Computed values

Formula & System & Theory & Remark & Result \\
\hline
silylated a-SiO$_2$ (OSiMe3: 2.1 nm⁻², OH: 2.1 nm⁻²) & etch step (*O)3Si(OH) + HF(g) → (*O)2SiF(OH) + *OH (HF breaking the Si-O back bond), scission of the 1.60 Å bond at the Si with starting Si-O bonds of 1.60, 1.61, 1.62 and 1.65 Å, in-plane cell area 1.45 nm² & r2SCAN+rVV10 & one patch of a glass that a learned potential made; one site of one small amorphous model & vibrational zero-point correction to ΔE‡ with respect to the pre-reaction adsorption complex -0.05 eV; zero-point vibrational energy (ZPVE) contribution to the transition state energy relative to isolated reactants 0.04 eV; ZPE correction to the reactant adsorption energy 0.09 eV; ZPE correction to the reaction energy (separated reactants → product) 0.12 eV \\
clean Si(001)-2×1 with rebonded SB steps & reaction SiH4(g) → SiH3* + H* (dissociative adsorption) at the two atoms of the upper terrace's last dimer (bare Si and bare Si), 4.73 nm² cell & r2SCAN+rVV10 & the steps were kept buckled, though a level form with spins is lower in some methods & ΔE$_{ZPE}$ of the intrinsic activation barrier (adsorbed state → TS) 0.00 eV; zero-point vibrational energy (ZPVE) correction to the TS energy, relative to the separated reactants 0.02 eV; zero-point energy correction to the adsorption energy before reaction 0.02 eV; zero-point energy correction to the reaction energy from the separated reactants to the product 0.06 eV \\
Si(001)-(2×1) with all other surface sites capped by H & reaction H* + Cl* → HCl(g) (recombinative desorption) at neighbouring atoms of two dimers in one row (Si-H and Ge-Cl), 2.36 nm² slab cell & r2SCAN+rVV10 & the saddle may be that of another motion & zero-point energy correction to the activation energy -0.05 eV \\
hydroxylated m-HfO$_2$($\bar{1}$11), OH_t = 2.3 nm⁻² and OH_br = 2.3 nm⁻² (t = terminal, br = bridging) & reaction O-H* + O-Hf(OMe)3* → (O)2Hf(OMe)2* + MeOH (later ligand exchange; following O-H* + Hf(OMe)4 → O-Hf(OMe)3* + MeOH; the grafted Hf is bonded to two O of the surface), 1.31 nm² slab cell & r2SCAN+rVV10 & - & zero-point energy correction to the activation energy -0.07 eV; ZPE contribution to the reaction energy, taken to the separated products -0.05 eV \\
hydrogen-covered 4H-SiC(0001) & reaction SiH2Cl2(g) + H* → SiH2Cl* + HCl(g) (exchange with a surface group; the two bonds swap partners) at a surface Si atom, 0.98 nm² slab cell & r2SCAN+rVV10 & - & ΔE$_{ZPE}$ of the intrinsic activation barrier (adsorbed state → TS) -0.09 eV; zero-point vibrational energy (ZPVE) correction to the TS energy, relative to the separated reactants -0.08 eV; zero-point energy correction to the adsorption energy before reaction 0.01 eV; zero-point vibrational energy (ZPVE) correction to the reaction energy between separated reactants and separated products -0.08 eV \\
clean strained Ge(001)-(2×1), ε$_∥$ = −1.5% & reaction PH3(g) → PH2* + H* (dissociative adsorption) at the two atoms of one dimer (bare Ge and bare Ge), 2.48 nm² slab cell & r2SCAN+rVV10 & - & ΔE$_{ZPE}$ of the intrinsic activation barrier (adsorbed state → TS) -0.11 eV; zero-point vibrational energy (ZPVE) correction to the TS energy, relative to the separated reactants -0.02 eV; zero-point energy correction to the adsorption energy before reaction 0.08 eV; zero-point energy correction to the reaction energy from the separated reactants to the product 0.04 eV \\